Calculated properties

MgTe₂O₅(110) (Pbcn)/TiO₂(110) (P4₂/mnm) interface; r2SCAN+rVV10 with HSE06 band edges; VBO (MgTe₂O₅ relative to TiO₂) 1.21 eV; CBO (MgTe₂O₅ relative to TiO₂) 1.11 eV